ferroelectric o-phase (Pca21) HfO2 (001) layer between two grounded Pt (111) contacts, film: 8 cation layers, single domain, electrodes: FCC Pt strained to film, interfaces: abrupt, polarization reference: cubic fluorite by PBEsol in Quantum ESPRESSO on r2SCAN+rVV10 geometries (remark: the same calculation in HSE06 missed its lab check; the electrode is strained by up to 6.2%; an electrode reconstructed) → hole barrier (interface that the polarization points toward) 1.23 eV